First-principles data

| Compound | Symmetry | System | Method | Remark | Ionization energy [eV] |
|---|---|---|---|---|---|
| monoclinic ScSbSe2Te | Cm | nanosheet, 2 ML | rVV10 | doubtful | 4.2 |
| monoclinic Pb4SnSe2Te3 | C2/m | (010)-oriented surface, 8.9-Å-thick slab | HISS | - | 5.1 |
| trigonal LiLuTe2 | P-3m1 | (11-20)-oriented surface, 6.3-Å-thick slab | GGA-PBEsol | - | 5.1 |
| monoclinic MnSn2O2Cl2 | C2/m | nanosheet, 2 ML | SCAN+rVV10 | not the ground state | 5.3 |
| tetragonal GaAl4Sb5 | I-4m2 | (100)-oriented surface, 8.7-Å-thick slab | HSE03 | - | 5.1 |
| orthorhombic NaBF4 | - | (100)-oriented surface, 6.8-Å-thick slab | GGA-PBEsol | - | 9.4 |
| orthorhombic MgTe2 | Pnnm | (010)-oriented surface, 7.0-Å-thick slab | HISS+SOC | - | 5.5 |
| K2NiO2 | - | slab cut parallel to the (110) plane, ca. 11 Å thick | GGA-PBEsol | - | 3.9 |
| tetragonal PbSn4S5 | I4 | (100)-oriented surface, 9.1-Å-thick slab | HISS | - | 5.2 |
| monoclinic Ga3Al3Sb2PAs3 | Cm | (010)-oriented surface, 12.3-Å-thick slab | PBEsol+D3 | - | 4.8 |
| monoclinic CdZnGe2O6 | C2/c | (001)-oriented surface, 5.3-Å-thick slab | HSE | - | 8.0 |
| rhombohedral InBP2 | R3m | (11-20)-oriented surface, 3.6-Å-thick slab | GGA-PBEsol | - | 5.3 |
| monoclinic CaSb2F12 | C2 | nanosheet, 1-layer slab | DFT-LDA | - | 11.0 |
| InAlCl6 | - | substitutional sulfur impurity at the chlorine site in a sheet, substituted fraction x = 1/24 | HSE | doubtful | 8.3 |
| orthorhombic AgBiSF2 | Cmcm | (110)-oriented surface, 11.0-Å-thick slab | HSE03 | - | 6.6 |
| tetragonal MgTe | P4_2/mnm | (100)-oriented surface, 3.9-Å-thick slab | GGA-PBEsol | - | 5.8 |
| orthorhombic SiGe | Fmmm | (010)-oriented surface, H-capped slab of thickness 14.3 Å | r²SCAN+SOC | - | 4.4 |
| orthorhombic Pb2SnS3 | Imm2 | (100)-oriented surface, 8.3-Å-thick slab | r²SCAN | - | 4.7 |
| orthorhombic In2GaP2Sb | Imm2 | (010)-oriented surface, 18.8-Å-thick slab | GGA-PBEsol | - | 4.6 |
| K4MgCdSn2 | P-6m2 | (11-20) surface, 5.2 Å film | GGA-PBEsol | - | 2.5 |
| monoclinic Mg2ZrO4 | C2/m | (010)-oriented surface, 6.6-Å-thick slab | HISS+SOC | - | 6.8 |
| In2Al3P2As3 | C2 | (100) surface, 18.2 Å film | vdW-DF | - | 4.6 |
| orthorhombic GaAlN2 | Pna2_1 | (100)-oriented surface, 8.2-Å-thick slab | GGA-PBEsol | - | 5.7 |
| WMo3Se4Te4 | Cm | sheet, 2 layers | HSE06+D3 | doubtful | 5.9 |